Q: What does hybrid DFT (HSE06) give for V4GaC2As (space group P-6m2, #187)?
A: The ΔH_f is -0.65 eV atom⁻¹.

Task: estimate the DFT-PBEsol result for SnSi2 (space group P3m1).
Answer: ΔH_f 0.13 eV atom⁻¹

Task: estimate the AM05 result for Sc6SnGeTe4 (space group C2/m) (remark: doubtful: it includes the strain energy of another functional's geometry).
Answer: ΔH_f -1.03 eV atom⁻¹

Task: estimate the OFR2 result for Ni5Si (space group Cmmm, #65) (remark: doubtful: it includes the strain energy of another functional's geometry).
Answer: ΔH_f -0.28 eV atom⁻¹

Task: estimate the DFT (r2SCAN) result for Ba3OS2 (space group P-3m1, #164) (P3m1 configuration, 17% heteroatomic pairs).
Answer: ΔH_f -2.48 eV atom⁻¹

Q: What does AM05 give for Nb2PbC (space group P63/mmc) (remark: doubtful: it includes the strain energy of another functional's geometry)?
A: The ΔH_f is -0.35 eV atom⁻¹.

Q: What does MACE-MPA-0 (machine-learned potential) give for Mg2Hg3Se4Te (space group Imm2, #44)?
A: The ΔH_f is -0.58 eV atom⁻¹.

Q: What does AM05 give for TiNb2CoCu6 (space group P4mm, #99)?
A: The ΔH_f is 0.03 eV atom⁻¹.

Q: What does DFT (r2SCAN) give for MoCo3Si4 (space group R3, #146)?
A: The ΔH_f is -0.31 eV atom⁻¹.

Task: estimate the AM05 result for BaHfP2O8 (space group P-3m1, #164) (remark: doubtful: it includes the strain energy of another functional's geometry).
Answer: ΔH_f -2.91 eV atom⁻¹

Task: estimate the DFT-PBEsol result for Ba4TiRuO8 (space group Cmmm, #65).
Answer: ΔH_f -2.66 eV atom⁻¹

Task: estimate the DFT (r2SCAN) result for LaAgGe2Al (space group I-4m2, #119).
Answer: ΔH_f -0.49 eV atom⁻¹

Task: estimate the TPSS result for Rh3Ag2Cu2 (space group I4mm, #107) (remark: doubtful: it includes the strain energy of another functional's geometry).
Answer: ΔH_f 0.13 eV atom⁻¹

Q: What does PET-OMat-S (machine-learned potential) give for Sc4Rh8Zn2AlGa (space group I4/mmm)?
A: The ΔH_f is -0.89 eV atom⁻¹.

Q: What does DFT (r2SCAN) give for ZrMn6GaGe5 (space group P-6m2, #187) (remark: doubtful: it includes the strain energy of another functional's geometry)?
A: The ΔH_f is -0.28 eV atom⁻¹.

Task: estimate the LAK result for Ru3Pd3Al5Ga (space group Cmm2, #35) (remark: doubtful: it includes the strain energy of another functional's geometry).
Answer: ΔH_f -0.79 eV atom⁻¹

Q: What does rev-vdW-DF2 give for Ca5Pb4Al (space group P4/mmm, #123) (remark: doubtful: it includes the strain energy of another functional's geometry)?
A: The ΔH_f is -0.48 eV atom⁻¹.

Q: What does TPSS give for TaRh3Co3Al (space group Amm2) (remark: doubtful: it includes the strain energy of another functional's geometry)?
A: The ΔH_f is -0.28 eV atom⁻¹.

Q: What does vdW-DF-cx give for Ca2HfSc3Ir4 (space group C222) (remark: doubtful: it includes the strain energy of another functional's geometry)?
A: The ΔH_f is -0.68 eV atom⁻¹.

Task: estimate the DFT-PBEsol result for TaMoCN (space group P3m1) (P3m1 order with 19% unlike pairs).
Answer: ΔH_f -0.60 eV atom⁻¹

Task: estimate the SCAN result for CeIrCoSi2 (space group I-4m2) (remark: doubtful: it includes the strain energy of another functional's geometry).
Answer: ΔH_f -0.94 eV atom⁻¹

Q: What does BEEF-vdW give for BaSiSb2O8 (space group C2/m, #12) (remark: doubtful: it includes the strain energy of another functional's geometry)?
A: The ΔH_f is -1.89 eV atom⁻¹.

Q: What does rev-vdW-DF2 give for Ba5Zn6 (space group P-6m2, #187) (remark: doubtful: it includes the strain energy of another functional's geometry)?
A: The ΔH_f is -0.21 eV atom⁻¹.

Q: What does DFT (r2SCAN) give for HfTiLiCuSn4 (space group Pmm2, #25)?
A: The ΔH_f is -0.21 eV atom⁻¹.